LDA run on In₂Ga₄AlSb₇ [Imm2] (remark: doubtful: the gap is so narrow that the bands may be crossed or inverted) finished: calculated band gap = 0.08 eV
PET-OMat-S (machine-learned potential) run on SrAuSn₂Si [I4mm] finished: single-crystal elastic constant C44 = 22.97 GPa, Poisson's ratio from the Hill-averaged bulk and shear moduli = 0.376, polycrystalline longitudinal sound velocity = 3.287 km s⁻¹, polycrystalline shear wave velocity = 1.465 km s⁻¹, Debye temperature from elastic wave velocities = 167.4 K
PBEsol run on ZnInAlS₄ [I4̄], +3% (100) biaxial strain, out-of-plane dimension fixed finished: static relative permittivity = 9.1
PBEsol run on Al₃NP₂ [P6₃mc], at 7.5 GPa finished: lowest q = 0 optical phonon frequency ν_opt (minus sign if imaginary) = 44.79 cm-1
r²SCAN run on TiCuPt [P63/mmc] finished: enthalpy of formation = -0.62 eV atom⁻¹
HISS run on In₂Ga₃AlAs₆ [Pmm2] finished: calculated minimum vertical band gap = 1.349 eV
PBEsol run on Ba₂AlTaO₆ [Fm3̄m], at 8 GPa finished: static relative permittivity = 19.2
PBEsol run on K4GaI5 [I4] finished: lowest q = 0 optical phonon frequency ν_opt (minus sign if imaginary) = 27.17 cm-1, direction-averaged optical dielectric constant = 3.576, isotropically averaged refractive index n(λ → ∞) = 1.891, birefringence (ne − no) = 0.025
AM05 run on pyrite-type GeN₂, ε_biax = +1.5% in the (001) plane finished: total energy per atom referenced to zero strain = 6.501 meV/atom, average in-plane stress (tensile positive) = 8.170 GPa
r²SCAN+D3(BJ)-ATM run on YNaO2 [C2/m] (remark: without LO-TO splitting) finished: top zone-centre optical mode = 490 cm-1
PBEsol run on In₃AlNP₃ [Cm] finished: enthalpy of formation = -0.17 eV atom⁻¹
HSE06 run on Ni₅Sn [C2/m] finished: density of electronic states g(E) within roughly 0.2 eV on either side of the Fermi level = 0.588 states/eV per atom, G_Hill = 62.49 GPa, Young's modulus (Voigt–Reuss–Hill average) = 168.9 GPa, Poisson's ratio from the Hill-averaged bulk and shear moduli = 0.352, polycrystalline longitudinal sound velocity = 5.325 km s⁻¹, polycrystalline shear wave velocity = 2.547 km s⁻¹
HSE06 run on Cd₂Zn₃Se₅ [Imm2] finished: calculated band gap = 1.90 eV
MACE-MPA-0 (machine-learned potential) run on InGa₃NP₂As [Pmm2], ε_biax = +3% in the (001) plane finished: lowest q = 0 optical phonon frequency ν_opt (minus sign if imaginary) = 73.21 cm-1
Stillinger-Weber (force field) run on Cd₅SSe₄ [I4̄] finished: bulk modulus K = 55 GPa
r²SCAN run on Li₂BaZrO₄ [I4̄2m] (remark: without LO-TO splitting) finished: top zone-centre optical mode = 674 cm-1